Formula	Space group	Case	Theory	Result
(010)-oriented orthorhombic O4TaW surface	Cmmm, #65	14.2 Å slab	GGA-PBE	work function φ 4.91 eV
monoclinic Ni3Sb2Sn2	C2/m, #12	-	GGA-PBEsol	DOS within ~0.2 eV of EF 0.396 states/eV per atom